DFT results

compound	method	remark	result
Hf0.9Al0.1O1.57N0.26 glass	r²SCAN+rVV10	a learned potential made the glass	mean Born charge (Al) 2.93 e; mean Born charge (Hf) 4.90 e; mean Born charge (N) -3.04 e; mean Born charge (O) -2.50 e
(SiO2)0.55(CaO)0.37(TiO2)0.08 glass	r²SCAN+rVV10	a learned potential made the glass	mean Born charge (Ca) 2.37 e; mean Born charge (O) -1.80 e; mean Born charge (Si) 3.16 e; mean Born charge (Ti) 3.88 e
amorphous Al61Zr32Nb7 oxide	r²SCAN+rVV10	a learned potential made the glass	mean Born charge (Al) 2.96 e; mean Born charge (Nb) 5.28 e; mean Born charge (O) -2.16 e; mean Born charge (Zr) 4.82 e
ZrO2–TiO2–HfO2 glass (55 mol% ZrO2, 25 mol% TiO2, 20 mol% HfO2)	r²SCAN+rVV10	a learned potential made the glass	mean Born charge (Hf) 5.17 e; mean Born charge (O) -2.58 e; mean Born charge (Ti) 4.89 e; mean Born charge (Zr) 5.26 e
(Ta2O5)0.111(TeO2)0.889 glass	r²SCAN+rVV10	a learned potential made the glass	mean Born charge (O) -2.34 e; mean Born charge (Ta) 6.74 e; mean Born charge (Te) 4.43 e
(Nb2O5)0.408(SiO2)0.592 glass	r²SCAN+rVV10	a learned potential made the glass; the cells have voids	mean Born charge (Nb) 5.64 e; mean Born charge (O) -2.12 e; mean Born charge (Si) 3.81 e
amorphous B63Si20Ba17 oxide	r²SCAN+rVV10	a learned potential made the glass	mean Born charge (B) 2.23 e; mean Born charge (Ba) 2.62 e; mean Born charge (O) -1.65 e; mean Born charge (Si) 3.24 e
Al0.55Hf0.45O0.76N0.65 glass	r²SCAN+rVV10	a learned potential made the glass	mean Born charge (Al) 2.83 e; mean Born charge (Hf) 4.52 e; mean Born charge (N) -2.82 e; mean Born charge (O) -2.36 e